DFT results

- B2NP [P-4m2], -0.5% biaxial strain in the (001) plane: PET-MAD-S 1.6+D3(BJ) (machine-learned potential) energy relative to the unstrained cell 0.634 meV/atom, mean in-plane stress, positive in tension -2.391 GPa
- GaAlP2 [P-4m2], +1% biaxial strain in the (001) plane: WC volume 20.8 Å³/atom